Calculated properties

Sn<sub>2</sub>GeMgO<sub>4</sub>, sheet, uniaxial strain ε<sub>xx</sub> = +1.6%, x ∥ shortest lattice vector by HSE06@PBE (remark: doubtful) => EA 1.98 eV
CdMnCl<sub>4</sub>, sheet, -2% in-plane uniaxial strain perpendicular to the shortest lattice vector by PBEsol => EA 4.33 eV
Ge2NBr, sheet by PBE => EA 4.12 eV
SnSb2Te4, sheet by r²SCAN => EA 4.08 eV